Computed values

Calculations on a Sn atom (in C2H8NOSn; bonded to O and N, and to 3 O of the surface) of the adsorbed product of the step (O)2Sn(NMe2)2* + H2O → (O)2Sn(NMe2)(OH)* + HNMe2 (earlier: Sn(NMe2)4 binds at O-H and loses NMe2 as HNMe2, then the grafted group loses NMe2 as HNMe2 to another O-H) on hydroxylated SnO2(110) surface of rutile carrying 4.7 terminal plus 4.7 bridging OH per nm² (surface coverage 0.78 nm⁻²) with PBEsol ΔSCF on r²SCAN+rVV10 geometries (remark: its lab check passed, but had no case like this; one NMe2 had taken a further hydrogen beforehand, which the equation doesn't show; the product may have lower forms) yield a core-level Sn 3d5/2 binding-energy shift (relative to the substrate's own line) of 0.42 eV.
Calculations on a Sn atom (bonded to Ir of the surface) of intact adsorbed SnCl4 on clean Ir(111) (surface coverage 0.98 nm⁻²) with PBEsol ΔSCF on r²SCAN+rVV10 geometries (remark: not checked against measurements; partly dissociated, with a bond stretched by over 18%; at best metastable, as a reacted form is lower) yield a core-level Sn 3d5/2 binding-energy shift (relative to Sn bonded to 4 Cl in gaseous SnCl4, after adding the adsorbate-free surface's work function) of -3.91 eV.